DFT results

| crystal | symmetry | case | functional | remark | result |
|---|---|---|---|---|---|
| GaNbSi2 | P21 | (001) surface, 15.0 Å film | DFT-PBE | - | DOS near E$_F$ (about ±0.2 eV) 0.373 states/eV per atom |
| VSi2 | - | (0001) film, about 10 Å thick, with Nb for the outermost V | DFT-PBEsol | doubtful | DOS near E$_F$ (about ±0.2 eV) 0.720 states/eV per atom |
| bcc wolfram(111) slab | - | 10.9 Å thick | LDA (VWN) | - | DOS near E$_F$ (about ±0.2 eV) 0.472 states/eV per atom |
| tungsten(IV) oxide | - | (110) surface slab, approximately 10 Å thick, with S on the outermost O sites | DFT (LDA) | - | DOS near E$_F$ (about ±0.2 eV) 0.428 states/eV per atom |
| Co-Ni-Cu compound CoNiCu | I4mm, #107 | (110) surface plane, 7.1 Å thick | DFT-PBEsol | - | DOS near E$_F$ (about ±0.2 eV) 1.135 states/eV per atom; spin polarization near the Fermi level -69.39 %; maximum local spin moment 1.891 μ_B |
| Pd-Ni compound Pd$_2$Ni$_3$ | - | (100) surface slab, ≈7-Å-thick layer, film plane {211} in the underlying cubic frame, outermost Pd exchanged for Pt | DFT-PBEsol | - | DOS near E$_F$ (about ±0.2 eV) 1.741 states/eV per atom; spin polarization near the Fermi level -73.75 %; maximum local spin moment 0.865 μ_B |
| C1 N5 Ti6(010) slab | C2/m, #12 | 4.5 Å thick | optB88-vdW | - | DOS near E$_F$ (about ±0.2 eV) 0.434 states/eV per atom |
| TiVC2 | P4/mmm | (110) surface, 16.8 Å film | DFT-r2SCAN | - | DOS near E$_F$ (about ±0.2 eV) 0.361 states/eV per atom |